Simulation summary

3C-SiC (F-43m), Au on Si's site, in its lowest form at each charge by HSE06 hybrid DFT (remark: the spin is unsure; not checked against measurements) → (0/-1) charge transition level above the VBM at -1.5% hydrostatic volume change 1.683 eV, (0/-1) charge transition level above the VBM at +1.5% hydrostatic volume change 1.657 eV, (0/-1) transition level above the valence band maximum under -2% biaxial (001) in-plane strain, for the lowest-energy orientation 1.467 eV, (0/-1) transition level above the valence band maximum under +2% biaxial (001) in-plane strain, for the lowest-energy orientation 1.419 eV, (0/-1) charge transition level above the VBM at -1% strain under uniaxial stress along [110], most favorable defect orientation 1.576 eV